Computed values

r²SCAN predicts that Ga3AgY4 (Imma, #74) (remark: the magnetic order is undecided) has a highest magnetic moment on any atom of 0.11 μB, a spontaneous magnetization of 0.03 T, an absolute value of the spin polarization at EF of 13 % and a ferromagnetic stabilization energy relative to the lowest competing magnetic order of 8 meV per magnetic atom.
r2SCAN+rVV10 predicts that Pd2Bi2O2Te (I4mm, #107) has a ρ_calc of 10.08 g/cc, an energy above the lowest-energy combination of other phases of 174 meV per atom, a cohesive energy Ec of 3.83 eV/atom and a total density of states (TDOS) at EF of 0.16 per eV per atom.
r²SCAN gives WNbZrN5 (C2/m, #12) a cell volume per atom of 13.1 Å³ per atom.
r²SCAN predicts that PdFe2Nb3 (Fd-3m, #227) has a formation enthalpy of 0.10 eV/atom.
diffusion Monte Carlo on cohesion (with LDA's fixed nodes, against r2SCAN) gives Be4SiN4 (Pmm2, #25) a DMC correction to the cohesive energy of -0.16 eV/atom.
r2SCAN+U predicts that HfNi3O5 (Pmma, #51) has a highest magnetic moment on any atom of 1.65 μB, a spontaneous magnetization of 0.00 T and a ferromagnetic stabilization energy relative to the lowest competing magnetic order of -109 meV per magnetic atom.
r²SCAN gives BaCl2F7 (P1, #1) a ρ_calc of 3.39 g/cc and a cohesive energy Ec of 2.80 eV/atom.
GGA-PBEsol gives Co2Rh4Be3Al2 (I4/mmm) a cell volume per atom of 11.2 Å³ per atom.
r²SCAN predicts that the (100) AlSiAsTe surface (F-43m, #216) has an ionization potential of 5.22 eV.
r2SCAN+rVV10 predicts that Al3BiTe3 (C222_1, #20) has a magnetic moment of 0.00 μB/atom.
r2SCAN+U predicts that Fe4Sr3O9 (Im-3, #204) has a cell volume per atom of 16.5 Å³ per atom.
r²SCAN gives Mg2Y2BaC3 (P4/mmm, #123) (remark: the magnetic order is undecided) a highest magnetic moment on any atom of 0.21 μB, a spontaneous magnetization of 0.01 T, an absolute value of the spin polarization at EF of 1 % and a ferromagnetic stabilization energy relative to the lowest competing magnetic order of 0.0 meV per magnetic atom.